Computed values

At the DD-PBE0 on HSE06 geometries level, Be on Al's site next to C on N's site in wurtzite AlN (space group P63mc) (charge +1, spin 1/2, about Cs symmetry, nucleus: Al with 4 N at 1.87 to 2.02 Å, 3.0 Å from the atom with the most spin, mean of 2 alike) (remark: this charge is never the stable one; the isotropic part lacks core polarization) shows an isotropic ²⁷Al hyperfine coupling a of 31.7 MHz and an axial ²⁷Al hyperfine coupling b (A∥ = a + 2b) of 3.82 MHz. According to r²SCAN on HSE06 geometries, a complex of substitutional Cl on the O site and substitutional Cl on the O site in alpha-Al₂O₃ (charge +1, spin 1/2, about C1 symmetry, nucleus: Al with 6 O at 1.93 to 2.01 Å, 2.63 Å from the atom with the most spin) (remark: this charge is never the stable one; the isotropic part lacks core polarization) has an isotropic ²⁷Al hyperfine coupling a of 232 MHz and an axial ²⁷Al hyperfine coupling b (A∥ = a + 2b) of 15.9 MHz.